Computed values

At the r²SCAN+rVV10 level, the reaction AsH3 → AsH2* + H* on bare Si(100), with buckled dimers (p(2×2)) (1.18 nm² cell) shows an As–Si separation at the saddle point for the bond that forms of 2.38 Å, a H–Si separation at the saddle point for the bond that forms of 1.98 Å, a dTS(As–H) of the bond cleaved in the reaction of 1.71 Å, a lower bound on the saddle-point imaginary frequency of 711 cm^-1 and a zero-point energy correction to the transition-state energy relative to the separated reactants of -0.04 eV.